* AlCo4Fe4MnTi3Si3 (R3m, #160): DFT-r2SCAN E_form -0.52 eV per atom
* Hf4O5H6 (P21/m, #11): DFT-r2SCAN E_form -2.07 eV per atom
* Hg3AgLi5Sb4 (P-42m, #111): r2SCAN+rVV10 E_form -0.37 eV per atom
* CuAl3O5 (P21/m): DFT-r2SCAN E_form -2.83 eV per atom